Task: estimate the r2SCAN on r2SCAN+rVV10 geometries result for a surface W atom (bonded to 10 W, and to 2 C of the adsorbate; level with the adsorbate-free surface's top heavy atom; one of 2 alike) beside intact adsorbed pyrrole on bare W(110) surface (coverage 0.88 × 10¹⁴ cm⁻²).
Answer: Q_Bader of W (ground state) 0.29 e and q_Bader(W) with the core hole (hole charge included) -0.31 e